compound  symmetry  functional  result
YNiIrGe₂ (yttrium nickel iridium germanide)  I4̄m2, tetragonal  DFT (r2SCAN)  product of resistivity and electron mean free path along the least favourable axis 26.7 ×10⁻¹⁶ Ω m²
CsLi₄NbO₅ (cesium lithium niobium oxide)  P1̄, triclinic  DFT (r2SCAN)  average volume per atom 12.4 Å³ per atom
CaIrZnGe₂ (calcium iridium zinc germanide)  I4̄m2, tetragonal  DFT (r2SCAN)  number of electrons in occupied 4p states per Ge atom 3.4; Ge 4p-band center vs. E_F (occupied states) -3.65 eV
CaMgAg4In2  R-3m  DFT (r2SCAN)  bulk elastic modulus 63 GPa
Ir-Cu-Zn compound IrCu₄Zn  Cmmm, orthorhombic  DFT (r2SCAN)  elastic shear modulus 59.7 GPa; Young's modulus 161 GPa; negative ratio of transverse to axial strain 0.35; calculated density 11.6 g/cm³; bulk modulus (K) 183 GPa; elastic anisotropy index Aᵁ 2.0
CuPO₄  P2₁/c, monoclinic  DFT (r2SCAN)  energy above hull (E_hull) 89 meV/atom; cohesion energy 4.68 eV per atom; calculated density 3.91 g/cm³
MnRbP₃O₉  Pnma, orthorhombic  r2SCAN+U  energy above hull (E_hull) 0.0 meV/atom; calculated density 2.94 g/cm³
TlYbInTe₃ (thallium ytterbium indium telluride)  Cmcm, orthorhombic  r2SCAN+rVV10  product of resistivity and electron mean free path along the least favourable axis 290 ×10⁻¹⁶ Ω m²; spin polarization P of the electric current 28 %